compound; symmetry; functional; volume per atom [A^3/atom]
CdPt3O4; Pm-3n; r2SCAN meta-GGA; 12.2